Computed values

At the r2SCAN+rVV10 level, a (11-22) slab of Pt2Ra (space group P6/mmm) shows an E_vac − EF of 3.59 eV.

At the r2SCAN+rVV10 level, a (20-1) slab of Bi7Pt2Ba3 (space group P2/m) shows an E_vac − EF of 3.48 eV.

According to r²SCAN, a (112) slab of CoReB (space group Pnma) (spin-unpolarized) has an E_vac − EF of 5.07 eV.

At the r²SCAN level, the (301) surface of TiBeSi (space group Pnma) shows an E_vac − EF of 4.06 eV.

At the r2SCAN+rVV10 level, a (100) slab of Zr2S (space group Pnma) shows an E_vac − EF of 3.68 eV.

According to r²SCAN, a (12-2) slab of Os5Ti4Ge (space group P2_1/m) has an E_vac − EF of 4.73 eV.

At the r²SCAN level, a (41-50) slab of Pt4Th3 (space group R-3) shows an E_vac − EF of 3.18 eV.

At the r²SCAN level, a (010) slab of LaCaGe3 (space group Cmcm) shows an E_vac − EF of 2.33 eV.

At the r²SCAN level, a (110) slab of GaNiSc2 (space group Fm-3m) shows an E_vac − EF of 3.64 eV.

At the r²SCAN level, a (111) slab of TaTiBa2O6 (space group Fm-3m) shows an E_vac − EF of 2.09 eV.

At the r²SCAN level, a (0001) slab of Hf2BN (space group R-3m) shows an E_vac − EF of 4.73 eV.

At the r²SCAN level, the (1-12) surface of Sr4HfIr2TaO12 (space group P-1) shows an E_vac − EF of 4.57 eV.